Calculated properties

A Mo atom (bonded to 6 C) of intact adsorbed Mo(CO)6 on pristine platinum (111) substrate (surface coverage 0.94 nm⁻²) was studied in r2SCAN ΔSCF on r2SCAN+rVV10 geometries (remark: not checked against measurements; at best metastable, as a reacted form is lower; less sure for a transition metal in a compound), where its Mo 3d5/2 core-level shift vs. Mo bonded to 6 C in gaseous molybdenum hexacarbonyl (adsorbate-free surface work function added) equals -1.22 eV, its initial-state part of the Mo 3d5/2 shift (relative to Mo bonded to 6 C in gaseous hexacarbonylmolybdenum, after adding the adsorbate-free surface's work function) equals 1.32 eV and its final-state (screening) part of the Mo 3d5/2 shift (relative to Mo bonded to 6 C in gaseous hexacarbonylmolybdenum, after adding the adsorbate-free surface's work function) equals -2.54 eV.
Within r2SCAN, the 13 O atoms (those within 4 Å of the defect) at an O vacancy holding one H (charge +1; as H on metal; the missing O was bonded to 4 In; nearest metals In at 2.0 Å, In at 2.2 Å, In at 2.3 Å, In at 2.6 Å and In at 3.6 Å) in amorphous In-Ga-O with In:Ga = 2:1 (remark: not checked against measurements; a learned potential made the glass; without the cell's charged background, about 0.2 eV higher per unit of positive charge) is found to have an average initial-state O 1s core-level binding energy shift relative to the same atoms in the defect-free structure of 0.12 eV.
Within r2SCAN, an In atom (with a share of the trapped electrons; neighbours O at 2.13, 2.16, 2.16, 2.22 and 2.25 Å; nearest metal Zn at 2.88 Å; 2.53 Å from the defect) at interstitial H (charge -1; as a hydroxyl; nearest metals Zn at 2.4 Å, In at 2.5 Å, Zn at 2.6 Å, In at 2.7 Å and Zn at 2.7 Å) in amorphous In-Zn-O with In:Zn = 1:2 (remark: a learned potential made the glass; it may ionize in a larger cell; metals trap two of the electrons, and in HSE06 such forms are almost never as stable as charge +1) is found to have a Δn$_s$ in the atomic sphere relative to the same atom without the defect of 0.05.
The calcium–hydrogen complex (Ca$_{Hf}$–H$_{i}$) in baddeleyite-type hafnium oxide (charge 0, spin 1/2, about C1 symmetry, nucleus: Ca with 1 H at 2.18 Å and 7 O at 2.21 to 2.48 Å, part of the defect, 2.48 Å from the atom with the most spin) was studied in PBEsol on HSE06 geometries (remark: this charge is never the stable one; the isotropic part lacks core polarization), where its isotropic ⁴³Ca hyperfine coupling a equals 0.71 MHz and its anisotropic ⁴³Ca hyperfine constant b (A∥ = a + 2b) equals -1.07 MHz.
An O atom (bonded to 4 Zn; 3.00 Å from the defect) at interstitial H (charge +1; as a hydroxyl; nearest metals Zn at 2.2 Å, Zn at 2.3 Å, Zn at 2.5 Å, Zn at 2.7 Å and Zn at 2.7 Å) in amorphous In-Zn-O with In:Zn = 1:3 was studied in HSE06 on r2SCAN geometries (remark: such values missed their lab check; a learned potential made the glass), where its NQCC C_Q for ¹⁷O equals -1.25 MHz.
Within ωB97X-D3(BJ), gaseous Mg(SiMe3)Cl⁺ (doublet, cation of: chloro(trimethylsilyl)magnesium) is found to have a Hirshfeld charge on Mg of 0.77 e, a Hirshfeld group charge on the trimethylsilyl (TMS) ligand of 0.52 e, a Hirshfeld charge on Cl of -0.28 e, a Hirshfeld spin density on Mg of 0.33, a Hirshfeld spin population of the SiMe3 ligand of 0.63 and a Hirshfeld spin density on Cl of 0.04.
CdCl$_2$ on HfSe$_2$ (antiparallel heterobilayer, AbC AcB → AbC BaC sliding) (sites labeled bottom to top, uppercase for anions and lowercase for cations, strained to the same lattice parameter) was studied in HSE06-D3(BJ) on r2SCAN+rVV10 geometries (remark: not checked against measurements), where its Δ(V$_{vac}$,top − V$_{vac}$,bottom) equals -8.7 mV and its switchable out-of-plane polarization P_2D (half the absolute change in dipole per area) equals 0.038 pC/m.
Within r2SCAN molecular dynamics, one impact of a neutral 35 eV Ar atom on monolayer of WSe2 (incident along the normal, aimed at a point 0.1 Å from the highest atom, which is Se, on a line that passes 0.10 Å from Se at the top and 1.81 Å from W 1.7 Å below the top, slab at 0 K, at the moment of the greatest force on the projectile) (remark: one trajectory, not a mean) is found to have a force felt by the impacting particle of 72.4 eV/Å, a nearest-neighbour projectile–Se separation d$_{NN}$ of 1.46 Å, a height of the topmost host atom minus that of the projectile of -1.33 Å and a projectile kinetic energy of 6.15 eV.
Cleavage along a (01-12) plane decorated with H interstitials in alumina (Al$_2$O$_3$) (No. 167) (corundum-type structure, 2.05 H per nm² or 1 per 2 primitive cells of the plane, neutral cell, cut between atomic planes 1.35 Å apart, with O outermost on both sides) was studied in r2SCAN+rVV10 on r2SCAN geometries (remark: not checked against measurements), where its change in unrelaxed cleavage energy per H atom with respect to the pristine crystal equals -1.21 eV, its critical stress σ$_c$ for rigid cleavage, estimated at the r²SCAN peak-stress opening equals 41.3 GPa and its relative change in peak traction compared with the pure crystal, estimated at the r2SCAN peak opening equals -7.0 %.
Within r2SCAN on HSE06 geometries, chromium replacing gallium (CrGa) in cubic gallium phosphide (charge 0, spin 3/2, about C3v symmetry, nucleus: Ga with 4 P at 2.35 to 2.36 Å, 3.81 Å from the atom with the most spin, mean of 3 alike) is found to have a spin density integrated over the atom's Voronoi cell of 0.006 electrons.
The reaction Zn* + 2 F* + 2 HCl(g) → Zn vacancy + ZnCl2(g) + 2 HF(g) at a top Zn atom (originally bonded to 5 F) on ZnF$_2$ (101) (1.32 nm² surface cell) was studied in rev-vdW-DF2//r2SCAN+rVV10 (remark: r2SCAN+rVV10 missed its lab check on which materials etch), where its net reaction energy per atom removed equals 1.78 eV.
Within G0W0@ωB97X-D3(BJ)//ωB97X-D3(BJ), gaseous PtOCl (name: chlorooxoplatinum) (remark: not checked against measurements; a ground state's spin is unsure; spin-contaminated) is found to have an electron binding energy of occupied level 1, numbered downward from the highest with degenerate levels taken together of 10.5 eV, an electron binding energy of occupied level 2, numbered downward from the highest with degenerate levels taken together of 10.5 eV, an electron binding energy of occupied level 3, numbered downward from the highest with degenerate levels taken together of 10.7 eV, an electron binding energy of occupied level 4, numbered downward from the highest with degenerate levels taken together of 11.4 eV, an electron binding energy of occupied level 5, numbered downward from the highest with degenerate levels taken together of 11.7 eV and an electron binding energy of occupied level 6, numbered downward from the highest with degenerate levels taken together of 11.9 eV.
Hf on La's site next to N on O's site in hexagonal La2O3 (P-3m1) (charge 0, at a 4-fold site of O, C3v symmetry) was studied in HSE06 at r2SCAN's lattice, where its N-Hf bond distance at the defect site equals 1.944 Å.
Within DD-PBE0 on HSE06 geometries, yttrium replacing zirconium (YZr) in m-zirconia (charge 0, spin 1/2, about C1 symmetry, nucleus: Zr with 7 O at 2.05 to 2.25 Å, 2.17 Å from the atom with the most spin) (remark: a lower, rearranged state exists; the isotropic part lacks core polarization) is found to have an axial hyperfine parameter b of ⁹¹Zr (defined by A∥ = a + 2b) of 0.54 MHz.
Within HSE06 on r2SCAN geometries, MgZnO2 (Pmc21) with W on 12.5% of the Mg sites (2.6×10²¹ cm⁻³) (ordered alloy, periodic array of neutral dopants, at the undoped r2SCAN lattice, no spin-orbit coupling) (remark: not checked against measurements; the host is distorted throughout the cell) is found to have a mean energy of the second-lowest minority-spin W d level in the conduction band above the valence band edge of 7.76 eV, an E$_{min}$ − E$_{VBM}$ of the second-lowest minority-spin W d level in the conduction band of 7.40 eV, an E$_{max}$ of the second-lowest minority-spin W d level in the CB, referenced to the valence band maximum of 8.45 eV, an electron occupancy of the next-to-lowest minority-spin W d level lying in the conduction band of 0.0 % and a W-projected weight of the second-lowest minority-spin W d level in the conduction band of 28 %.
an Rh atom dissolved interstitially in amorphous In$_2$O$_3$ (charge: +3, configurational average over supercells) was studied in HSE06 on r2SCAN geometries (remark: not checked against measurements; a learned potential made the glass; charge or spin leaves the guest in some cells; an electronic state is unsure; a lower path may be missing), where its migration barrier over 10 Å from the lowest-energy site equals 3.91 eV.
Within PBEsol, the band of the torsion of OH bonded to Si (one mode per cell) at the reacting site before the step O-HfBr3* + H2S → O-HfBr2(SH)* + HBr (earlier: HfBr4 binds at O-H and loses Br as HBr) on α-cristobalite SiO2(101) with 4.9 single silanols per nm² (1.6 nm² cell) (remark: not checked against measurements; rough, from few k-points) is found to have an integrated IR absorption intensity per cell, summed over both in-plane polarisations of 94 km/mol.
Within r2SCAN, an O vacancy holding one H in amorphous In-Hf-Zn oxide (In:Hf:Zn = 3:1:2) (charge 0, with H bonded to In at 1.84 Å, Zn at 2.00 Å, and 2.37 Å from the nearest O) (remark: a learned potential made the glass) is found to have a Bader charge of H of -0.47 e.
Within HSE06, interstitial chlorine (Cl$_{i}$) in zinc-blende cadmium telluride (remark: a lower state may be missing; this method missed its lab check) is found to have an upper limit of the stable charge-state range of 1 e and a lowest stable defect charge state of -1 e.
Within HSE06, the silicon–vacancy complex (SiAl–VAl) in 2H-aluminum nitride (charge -1, spin 1/2, about C1 symmetry, nucleus: Al with 4 N at 1.87 to 1.90 Å, 1.87 Å from the atom with the most spin, the lower in isotropic coupling's size of 2 such) (remark: the isotropic part lacks core polarization) is found to have an a$_{iso}$(²⁷Al) of -28.5 MHz and a ²⁷Al anisotropic hyperfine constant b (A∥ = a + 2b) of 1.28 MHz.
An ordered monolayer of the carboxylic acid C19H38O2 (R-COOH → RCOO* + ½ H2, R = octadecyl) on clean (100) facet of TiN (4.48 × 10¹⁴ molecules/cm², 2 per cell) was studied in rev-vdW-DF2, where its gauche defect count of the molecular tails equals 0 per cell, its average number of bonds to the surface equals 2 per molecule and its mean O_ads–Ti_surf bond length equals 2.07 Å.
LaCu2Si2 (I4/mmm) (averaged over orientations, single crystal with fully diffuse surfaces) was studied in RPBE + a Boltzmann size-effect model (remark: not checked against measurements; its bulk resistivity comes from a calculation that missed its lab check), where its ρ$_{film}$ (5 nm, 295 K) equals 27.3 micro-ohm cm, its ρ$_{film}$ (10 nm, 295 K) equals 20.1 micro-ohm cm, its ρ$_{film}$ (20 nm, 295 K) equals 16.2 micro-ohm cm and its ρ$_{film}$ (50 nm, 295 K) equals 13.8 micro-ohm cm.
Within RPBE, a dangling bond on Si back-bonded to one Ge, one O and one Si near the interface between SiO$_2$ and Si$_{0.5}$Ge$_{0.5}$(001) strained to the Si lattice (0.7 Å into the Si0.5Ge0.5 from interface 2, total charge 0, reaction: Si-H + HF → Si-F + H2) (remark: one path at one site in one model; the products have a lower arrangement; not checked against measurements) is found to have a product-state energy referenced to the isolated neutral passivated defect and gaseous HF of 0.23 eV.
Within PBEsol + harmonic transition-state theory on rescaled r2SCAN geometries and vibrations, interstitial chlorine (Cl$_{i}$) diffusion in Ni$_2$Al$_3$ (No. 164) (slowest direction, parallel to [001]) (remark: not checked against measurements; the lowest interstitial has a host atom off its site, which may take a high barrier to reach; in the undisturbed crystal it would dissolve less, bind to vacancies much more strongly and perhaps move faster; the barrier for three-dimensional diffusion is at rougher settings; one hop wasn't confirmed by a DFT saddle, so a barrier may be higher; reaching this path from the most stable site may cost more) is found to have a base-10 logarithm of the diffusivity D (m²/s) at 100 °C of -47.5, a base-10 logarithm of the diffusivity D (m²/s) at 400 °C of -29.0, a base-10 logarithm of the diffusivity D (m²/s) at 800 °C of -20.4, an effective activation energy of diffusivity, −k$_B$ d(ln D)/d(1/T), at 400 °C of 3.07 eV and a log10 D$_0$ (D$_0$ in m²/s, T = 400 °C) of -6.0.
Within CCSD(T)//ωB97X-D3(BJ), the gas-phase dissociative ionization e⁻ + Si(NMe2)2(OH) → Si(NMe2)2⁺ + OH + 2 e⁻ (remark: not checked against measurements) is found to have a 0 K thermochemical threshold energy of 10.96 eV.
the formation of SiH$_3$* and H* from SiH$_4$* on the Mo(110) slab with Cp preadsorbed at a surface density of 2.3 nm⁻² (surface cell area 1.75 nm²) was studied in r2SCAN+rVV10//rev-vdW-DF2 (remark: the same calculation in rev-vdW-DF2 missed its lab check on clean surfaces' barriers), where its reverse barrier referenced to the products adsorbed separately equals 0.51 eV and its E$_{TS}$ − E(gas-phase reactant) equals -2.83 eV.
Within r2SCAN+rVV10 on r2SCAN geometries, one impact of a neutral 25 eV Ar atom on H-saturated Si(111) (one H per top Si) after 5.2 nm⁻² of exchange, Br replacing H (perpendicular incidence, target point 0.1 Å from the highest Si, line 0.11 Å from H lying 1.5 Å above the top and 0.10 Å from Si lying at the top, substrate at 0 K, snapshot at the projectile's force maximum) (remark: not checked against measurements; one trajectory, not a mean) is found to have a potential energy change ΔE$_{pot}$ from the resting slab and far-off projectile of 7.14 eV.
Within B3LYP-D4/C-PCM, the third intermediate in the aqueous oxidation of the In-N bond of InCl2(H2O)-NH2 (a cluster model of InN) by Br2 (3 further explicit waters, etchant at 1 mol/L, multistep oxidation; at this point: with the bond whole and a new group other than water on the metal after the oxidant has split) is found to have an internuclear distance of the scissile In–N bond to the leaving group of 2.373 Å, a new In–Br bond length of 2.643 Å and an angle θ between the newly formed bond and the bond to the leaving group (LG) of 83 degrees.
Within r2SCAN+rVV10, the SF$_6$ adsorption complex on clean Ni(111) (non-dissociative adsorption, θ = 1.20 nm⁻²) (remark: at best metastable, as a reacted form is lower in r2SCAN+rVV10) is found to have a shortest nonbonded F···Ni distance between adsorbate F and surface Ni of 3.04 Å and a largest adsorption-induced change in S-F bond length of 0.006 Å.
Within r2SCAN+rVV10, a C atom (in C2H6Al; bonded to 3 H and Al; one of 2 alike) of the adsorbed product of the step AlMe3 → AlMe2* + Me* on W(110)-(2×1) with 0.5 ML of O in threefold hollow sites (surface coverage 0.88 nm⁻²) (remark: the product may have lower forms) is found to have a d$_{min}$(C–H) of 1.09 Å, a largest bonded C–H distance of 1.10 Å, a C–Al bond length of 1.95 Å and a vertical distance above the highest heavy atom of the adsorbate-free surface of 2.5 Å.
A substitutional sulfur dopant (SGe) in diamond-cubic germanium (No. 227) (defect charge +2, conc. 1E20 cm-3, temp. 300 K, relaxation-time approx., w/o free-carrier scattering) was studied in r2SCAN + T-matrix and Boltzmann transport (remark: this method missed its lab check on dopants that give free carriers), where its ν at 50% cumulative κ$_L$ equals 1.3 THz and its phonon mean free path at 50% cumulative thermal conductivity equals 550 nm.
Within r2SCAN-D4/SMD//B3LYP-D4, the splitting in aqueous solution, by the F⁻ anion with the NH$_4$⁺ cation, of the Si–N bond in the Si(NH$_2$)(OH)$_2$-N(SiH$_3$)$_2$ cluster used to model silicon nitride (3 extra explicit H2O, [preassociated etchant] = 1 M, associative mechanism) (remark: this method missed its lab check; the change with temperature is unreliable; ωB97M-V's Si-N barriers are far below those from measured etch rates) is found to have a lg(k/s⁻¹) per bond from Eyring theory at 80 °C and c(preassociated etchant) = 1 mol/L of 5.3.